First-principles data

Within DFT (LDA), rhombohedral RbBrCl2 in R-3m is found to have a bulk elastic modulus of 21 GPa.

Within MACE-MPA-0 (machine-learned potential), tetragonal Sc5Pt4Hg in P4/mmm is found to have a bulk elastic modulus of 112 GPa.

La2CoLiC in P4/mmm was studied in DFT-r2SCAN, where its bulk elastic modulus equals 76 GPa.

Within DFT-r2SCAN, orthorhombic Au2GaPb2 in Cmc21 is found to have a bulk elastic modulus of 52 GPa.

Within DFT-PBEsol, orthorhombic Sr2LiAuP2 in Pmm2 is found to have a bulk elastic modulus of 57 GPa.

rhombohedral Lu2GeSe in R-3m was studied in DFT-PBEsol, where its bulk elastic modulus equals 74 GPa.

Within DFT-r2SCAN, orthorhombic TaGe in Immm is found to have a bulk elastic modulus of 172 GPa.

rhombohedral LuSiO in R-3m was studied in DFT-HSE06, where its bulk elastic modulus equals 117 GPa.

orthorhombic CdNi2 in Pnma was studied in MACE-MPA-0 (machine-learned potential), where its bulk elastic modulus equals 120 GPa.

orthorhombic NbWCu2Al4 in C222 (chemically ordered, C222) was studied in DFT-PBEsol, where its bulk elastic modulus equals 152 GPa.

Within MACE-MPA-0 (machine-learned potential), rhombohedral Ge5STe4 in R-3m is found to have a bulk elastic modulus of 52 GPa.

hexagonal LiBa2CuAs2 in P-6m2 was studied in DFT-PBEsol, where its bulk elastic modulus equals 48 GPa.

Within DFT-r2SCAN, rhombohedral Pb2LaTaO6 in R-3 is found to have a bulk elastic modulus of 104 GPa.

Within DFT-PBEsol, Fe5Ni6Al in Immm is found to have a bulk elastic modulus of 206 GPa.

Within PET-MAD-S 1.6 (machine-learned potential), triclinic Sn4Zn4SeSTe6 in P-1 is found to have a bulk elastic modulus of 39 GPa.

Within MEAM (force field), orthorhombic Co5Ni3 in Cmmm is found to have a bulk elastic modulus of 209 GPa.